First-principles data

formula & space group & experiment & method & result \\
\hline
La2Zr2O7 (lanthanum zirconate) & Fd-3m & linear thermal expansion coefficient 9.1 10⁻⁶/K (pyrochlore, 293 to 1273 K, mean value) & PBEsol, quasi-harmonic to first order & average linear thermal expansion coefficient at 300 K (PBEsol) 10.3 ×10⁻⁶ K⁻¹; average αL (PBEsol, 300–1000 K) 11.4 ×10⁻⁶ K⁻¹; Grüneisen γ (PBEsol, 300 K) 2.14 \\
cubic perovskite potassium magnesium trifluoride & - & Grüneisen parameter 1.6 & PBEsol, quasi-harmonic to first order & average linear thermal expansion coefficient at 300 K (PBEsol) 20.3 ×10⁻⁶ K⁻¹; Grüneisen γ (PBEsol, 300 K) 1.49 \\